DFT results

## Fe3IrO12Sr4 [P4/m, #83]
r2SCAN+U results
elastic stiffness C16: -0.2 GPa

## Mg3Ni4Sn2 [P-3m1]
r2SCAN results
reflectance (λ = 450 nm): 45 %
reflectance (λ = 550 nm): 49 %
reflectance (λ = 633 nm): 44 %
reflectance (λ = 650 nm): 43 %

## La2CuZrO6 [P21/m]
r2SCAN results
electron effective mass along a: 1.7 m0
electron effective mass along [010]: 1.7 m0
conduction-band effective mass normal to the (001) plane: 6.5 m0

## Ba6FGe2N [P21/c, #14]
r2SCAN+rVV10 results
me* (DOS): 0.73 m0
effective density of states in the conduction band at 300 K: 1.6e+19 cm⁻³
CB1–CB2 separation: 0.14 eV
mh*: 0.82 m0
density of states effective mass of holes: 2.3 m0
Nv at 300 K: 8.8e+19 cm⁻³

## CoFe2GaN [P4/mmm, #123]
r2SCAN results
maximum ρλ over the transport axes: 22.8 ×10⁻¹⁶ Ω m²
transport spin polarization: 20 %

## C9H9ClCuN5 [P-1, #2]
r2SCAN+rVV10 results
shear modulus: 9.5 GPa
Young's modulus E: 24.8 GPa
negative ratio of transverse to axial strain: 0.31
crystal density: 1.88 g/cm³
bulk modulus under hydrostatic loading: 14.2 GPa
elastic anisotropy index Aᵁ: 10

## LiTlThSe3 [Cmcm]
r2SCAN+rVV10 results
hole effective mass along [100]: 0.55 m0
effective hole mass parallel to b: 1.1 m0
mh* (∥ c): 1.8 m0

## FeK3S3 [P21/c, #14]
r2SCAN+rVV10 results
dE_g/dP: -9.8 meV/GPa
calculated volume deformation potential of the band gap aV: 0.22 eV
calculated direct-gap volume deformation potential aV: 0.22 eV
d ln M/d ln V: 0.09
bulk modulus under hydrostatic loading: 22.6 GPa

## BaHfTe3 [Pnma, #62]
r2SCAN results
r2SCAN gap without SOC: 0.18 eV

## La4Pd3Si [Pmm2, #25]
r2SCAN results
interband ε2 at 0.5 eV: 44
interband ε2 at 0.75 eV: 37
interband ε2 at 1 eV: 31
interband ε2 at 1.25 eV: 28
interband ε2 at 1.5 eV: 25
interband ε2 at 2 eV: 15

## Cu2Ga4Ti3 [C2/m, #12]
r2SCAN results
Ti 3d electron count per atom (filled states): 2.9
EF-referenced center of mass of the occupied Ti 3d partial DOS: -1.61 eV
Cu 3d electron count per atom (filled states): 9.6
EF-referenced center of mass of the occupied Cu 3d partial DOS: -3.60 eV
Ga 4s electron count per atom (filled states): 1.1
EF-referenced center of mass of the occupied Ga 4s partial DOS: -7.18 eV

## Cu5Mn2(PO4)4(OH)2 [P-1]
r2SCAN+U results
magnetic moment per atom: 0.0 Bohr magnetons per atom

## K3AgMnCl6 [R-3c]
r2SCAN+U+rVV10 results
largest on-site spin moment (sphere-integrated): 4.49 Bohr magnetons
average spin splitting in the highest 1 eV of occupied states: 0.005 eV
average spin splitting in the lowest 1 eV of unoccupied states: 0.008 eV
energy change from the most favourable altermagnetic order to the most favourable competing order: -0.1 meV per magnetic atom

## Mg2PdPt9 [P4/mmm, #123]
r2SCAN results
Pd 4d electron count per atom (filled states): 9.3
EF-referenced center of mass of the occupied Pd 4d partial DOS: -2.80 eV
Pt 5d electron count per atom (filled states): 9.0
EF-referenced center of mass of the occupied Pt 5d partial DOS: -3.36 eV

## Pd3Se8Ta2 [Pbam, #55]
r2SCAN + SOC results
r2SCAN band gap with spin-orbit coupling: 0.78 eV

## AuCo2Se12Ta4 [C2/m, #12]
r2SCAN+rVV10 results
EF-referenced center of mass of the occupied Se 4p partial DOS: -3.89 eV

## AgInSbSe4 [Imma, #74], Sb-121 Mossbauer data
r2SCAN+rVV10 results
Sb IS vs. InSb: -4.21 mm/s
Sb Mössbauer quadrupole coupling constant e²qQ: -0.81 mm/s
antimony electric field gradient (Vzz): 1.85 ×10²¹ V/m²
electric field gradient asymmetry η at the antimony nucleus: 0.53

## B2Co5GaZn2 [P4/mbm, #127]
r2SCAN results
V/N: 10 Å³/atom

## G-phase Al16Ni7Ti6
r2SCAN results
shear modulus: 103 GPa
Young's modulus E: 250 GPa
negative ratio of transverse to axial strain: 0.21
crystal density: 4.64 g/cm³
bulk modulus under hydrostatic loading: 144 GPa
elastic anisotropy index Aᵁ: 0.09

## Mg5InAl [P4/mmm]
r2SCAN results
maximum ρλ over the transport axes: 14.1 ×10⁻¹⁶ Ω m²

## In4La5Y [P4/mmm, #123]
r2SCAN results
maximum ρλ over the transport axes: 112 ×10⁻¹⁶ Ω m²

## Sr2NiIn2Sn4 [I4/mmm]
r2SCAN results
formation energy from the elements: -0.4 eV per atom

## NaLuSiO4 [Pnma]
r2SCAN results
energy spacing of the two uppermost valence bands: 0.00 eV

## AgCaGaSr [F-43m, #216]
r2SCAN results
formation energy from the elements: -0.3 eV per atom